Computed values

hexagonal La5Bi3 intermetallic (P63/mcm), (0001) surface, 2 La termination above La3Bi3 by r²SCAN+rVV10 -> vacuum work function 2.63 eV
cubic Zr3Al2O (zirconium aluminum oxide) (P4132), (100) surface, Zr termination above Al by r2SCAN -> azimuthally averaged tensile surface stress 1.5 N/m
2H-WSe2, vacancy–vacancy complex (Vac_{Se}–Vac_{W}) by r2SCAN (remark: a lower state of v_Se–v_W(-1) may be missing) -> (0/-) thermodynamic transition level above the valence band edge 0.36 eV
ZrBe5 (P6/mmm), (10-11) surface, ending in half a plane of Be over Be and Be and, on the other side, ending in half a plane of Be over ZrBe2 by r2SCAN -> average surface energy 2.76 J/m^2, azimuthally averaged mean surface stress (tensile > 0) 1.8 N/m
triclinic Ag2Pd(SO4)2(011) (P-1), Ag termination above O, from the bulk band edges by r2SCAN -> EA 4.42 eV
wurtzite-derived Mg2SbN3 (Cmc21), vanadium incorporated on the Mg sublattice by HSE06 (remark: further charges may be stable) -> (3+/2+) thermodynamic transition level above the valence band edge 0.18 eV, (3+/2+) thermodynamic transition level below the conduction band edge 2.53 eV, (2+/+) thermodynamic transition level above the valence band edge 1.16 eV, (2+/+) thermodynamic transition level below the conduction band edge 1.54 eV
TaAs (I41md), dilute W solute by r2SCAN (remark: it replaces Ta; with a chemical potential of -0.93 eV for the replaced atom) -> dissolution energy from the elemental solute 0.65 eV
alpha-Al2O3, O vacancy defect (Vac_{O}), in the growth that favours it most by r²SCAN with HSE06 band edges -> defect formation energy at the valence band maximum (q = +2) -5.72 eV, defect formation energy at the valence band maximum (q = +1) -2.24 eV, defect formation energy at the valence band maximum (q = 0) 1.95 eV, defect formation energy at the valence band maximum (q = -1) 9.96 eV, defect formation energy at the valence band maximum (q = -2) 18.08 eV, defect formation energy at the valence band maximum (q = -3) 26.46 eV
Zr2.5Ti2.5Si3 (P63/mcm), randomly mixed alloy by r2SCAN -> atomic volume 17.4 Å³ per atom
La2Ti3VO10 (I-4m2), (101) surface, ending in O over TiO, O, TiO and VO by r2SCAN -> vacuum work function 3.19 eV
Si, As–Pt complex (As_{Si}–Pt_{Si}) by HSE06 -> (+/0) thermodynamic transition level above the valence band edge 0.60 eV, (+/0) thermodynamic transition level below the conduction band edge 0.54 eV, (0/-) thermodynamic transition level above the valence band edge 1.00 eV, (0/-) thermodynamic transition level below the conduction band edge 0.14 eV
SrCaMgSbAs (Cmc21), Ca vacancy by HSE06 -> (2+/-) thermodynamic transition level above the valence band edge 0.19 eV, (2+/-) thermodynamic transition level below the conduction band edge 1.37 eV, (-/2-) thermodynamic transition level above the valence band edge 0.21 eV, (-/2-) thermodynamic transition level below the conduction band edge 1.35 eV
BN0.625P0.375 (P63/mmc), randomly mixed alloy by HSE06 (remark: The cell didn't keep the structure that is given, since its atoms moved up to 1.5 Å from their sites, the atoms of one kind of site moved 0.48 Å together and it was strained by 20%, so its values are those of a distorted form) -> theoretical band-gap energy 2.91 eV
tetragonal Zr2NbZn intermetallic (P4/mmm), (100) surface, NbZn termination above 2 Zr by r2SCAN -> vacuum work function 3.60 eV
tetragonal YFe4Al8 intermetallic (I4/mmm), (100) surface, Al termination above Al and 4 Fe and, on the other side, YAl4 termination above Al by r2SCAN -> average surface energy 1.64 J/m^2, azimuthally averaged mean surface stress (tensile > 0) 1.3 N/m
C13H12Br2N4OPb (P-1) by r²SCAN+rVV10 -> layer exfoliation energy 19.5 meV/Å^2, E_exfoliation 27 meV per atom, exfoliation energy without layer relaxation 24.7 meV/Å^2